First-principles data

A two-dimensional (2D) nanosheet of PbSe (+1% uniaxial strain in its plane, at right angles to a shortest lattice vector, other dimensions held) was studied in rVV10, where its effective mass of electrons equals 0.13 m0.

A two-dimensional (2D) nanosheet of W<sub>3</sub>S<sub>4</sub>Se<sub>2</sub> was studied in GGA-PBEsol (remark: doubtful), where its effective mass of electrons equals 0.33 m0.

Within GGA-PBEsol, SiGe<sub>5</sub>N<sub>8</sub> [I-4] (-0.75% biaxial strain in the (001) plane) is found to have an effective mass of electrons of 0.25 m0.

ZnSiN<sub>2</sub> [R3m] was studied in PBE+D3, where its effective mass of electrons equals 0.22 m0.

NaSbF<sub>6</sub> [Fm-3m] was studied in GGA-PBEsol, where its effective mass of electrons equals 0.91 m0.

Within DFT-LDA, Y2ScAlN4 [Pmm2] (on the lattice of Y2GaAlN4) is found to have an effective mass of electrons of 0.38 m0.

Within GGA-PBEsol, SnMgSiGeN<sub>4</sub> [Cm] (-1% biaxial strain in the (001) plane) is found to have an effective mass of electrons of 0.56 m0.

Within GGA-PBEsol, Sr<sub>3</sub>ZrTi<sub>2</sub>O<sub>9</sub> [P-3m1] (+1.5% biaxial strain in the (11-20) plane) is found to have an effective mass of electrons of 0.57 m0.

Within GGA-PBE, GaAlO3 [Cm] (+0.5% biaxial strain in the (001) plane) is found to have an effective mass of electrons of 0.31 m0.

Within PBE+D3(BJ), Mg<sub>3</sub>ZnO<sub>4</sub> [Cmmm] (-2.4% uniaxial strain along [010]) is found to have an effective mass of electrons of 0.30 m0.

Within GGA-PBEsol, BaAl<sub>2</sub>ZrO<sub>6</sub> [R32] is found to have an effective mass of electrons of 1.00 m0.

Within WC, Li16Ta2P8O [R-3] is found to have an effective mass of electrons of 0.51 m0.

Within GGA-PBEsol, Mg<sub>2</sub>SnSiN<sub>4</sub> [I-4] (-3% biaxial strain in the (001) plane) is found to have an effective mass of electrons of 0.26 m0.

Within r²SCAN, NaZnCO<sub>3</sub>F [P-6m2] is found to have an effective mass of electrons of 0.45 m0.

InBAl<sub>4</sub>N<sub>6</sub> [P3m1] was studied in GGA-PBEsol, where its effective mass of electrons equals 0.42 m0.

Within r²SCAN, Ge<sub>3</sub>SnZr<sub>2</sub>O<sub>9</sub> [Cmmm] (at 12 GPa) is found to have an effective mass of electrons of 0.40 m0.

YLuO3 [R32] was studied in GGA-PBEsol, where its effective mass of electrons equals 0.41 m0.

LaSnAlTiO<sub>6</sub> [F-43m] (-3.6% uniaxial strain along [001]) was studied in GGA-PBEsol, where its effective mass of electrons equals 1.29 m0.

La<sub>2</sub>YLuO<sub>6</sub> [P3m1] (-2.25% biaxial strain in the (0001) plane, other dimensions held) was studied in GGA-PBE (remark: doubtful), where its effective mass of electrons equals 1.56 m0.

Within GGA-PBEsol, SrBaHfTiO6 [P4/mmm] (on the lattice of SrBaHfZrO6) is found to have an effective mass of electrons of 0.69 m0.

KSrCO3F [P-6m2] (+0.75% uniaxial strain along [0001]) was studied in r²SCAN, where its effective mass of electrons equals 0.61 m0.

A sheet of PbBi2Se4 (+3% uniaxial strain in its plane, at right angles to a shortest lattice vector, other dimensions held) was studied in SCAN, where its effective mass of electrons equals 0.12 m0.

Within DFT-LDA, hexagonal BN (-2% biaxial strain in the (0001) plane) is found to have an effective mass of electrons of 0.50 m0.

Pb<sub>4</sub>SSe<sub>3</sub> [Pmm2] was studied in vdW-DF-C09 (remark: doubtful), where its effective mass of electrons equals 0.13 m0.